| formula | space group | case | method | result | measured |
|---|---|---|---|---|---|
| rutile WO2 | P42/mnm, tetragonal | - | r2SCAN | D_calc 10.86 g/cc; E_hull (compound itself excluded from the hull) 88 meV atom⁻¹; electronic density of states at the Fermi level N(E_F) 0.26 per eV per atom | WO2 (MoO2 type, monoclinic, P21/c): density = 10.82 g/cm³ (X-ray) |
| hexagonal V2Fe5 | P6/mmm, hexagonal | - | r2SCAN | D_calc 7.18 g/cc; E_hull (compound itself excluded from the hull) 201 meV atom⁻¹; E_coh 4.58 eV atom⁻¹; electronic density of states at the Fermi level N(E_F) 1.14 per eV per atom | - |
| monoclinic Sr(OH)Cl·2H2O | Cm, monoclinic | - | r2SCAN+rVV10 | D_calc 2.43 g/cc; E_hull (compound itself excluded from the hull) 25 meV atom⁻¹; E_coh 3.94 eV atom⁻¹ | - |
| cubic ZrPdAgIn | F-43m, cubic | - | r2SCAN | D_calc 9.45 g/cc; E_coh 4.24 eV atom⁻¹; electronic density of states at the Fermi level N(E_F) 0.37 per eV per atom | - |
| cubic Ba2HfSnO6 | Fm-3m, cubic | - | r2SCAN | D_calc 7.75 g/cc; E_hull (compound itself excluded from the hull) -8 meV atom⁻¹; E_coh 6.15 eV atom⁻¹ | - |
| hexagonal SrGaGe | P63/mmc, hexagonal | - | r2SCAN | D_calc 5.14 g/cc; E_hull (compound itself excluded from the hull) 26 meV atom⁻¹; E_coh 3.45 eV atom⁻¹; electronic density of states at the Fermi level N(E_F) 0.34 per eV per atom | - |
| UPtAs | C2/m | - | r2SCAN | D_calc 13.39 g/cc; E_coh 5.68 eV atom⁻¹; electronic density of states at the Fermi level N(E_F) 0.571 per eV per atom | - |
| Cs3As11 | P1 | no spin | r2SCAN+rVV10 | D_calc 4.22 g/cc; E_coh 2.92 eV atom⁻¹ | - |
| GaSCl | Pmn21 | - | PBE | D_calc 2.70 g/cc; E_hull (compound itself excluded from the hull) -31 meV atom⁻¹; E_coh 3.29 eV atom⁻¹ | - |
| tetragonal NaFe4As4 | P4mm, tetragonal | - | r2SCAN | D_calc 4.71 g/cc; E_hull (compound itself excluded from the hull) 109 meV atom⁻¹; E_coh 3.57 eV atom⁻¹; electronic density of states at the Fermi level N(E_F) 0.35 per eV per atom | - |
| trigonal Ba2OsO6 | P-3m1, trigonal | - | PBE | D_calc 7.04 g/cc; E_hull (compound itself excluded from the hull) -90 meV atom⁻¹; E_coh 5.38 eV atom⁻¹ | - |
| cubic RhPtZn2 | Fm-3m, cubic | - | r2SCAN | D_calc 13.06 g/cc; E_hull (compound itself excluded from the hull) -20 meV atom⁻¹; E_coh 4.10 eV atom⁻¹; electronic density of states at the Fermi level N(E_F) 0.30 per eV per atom | - |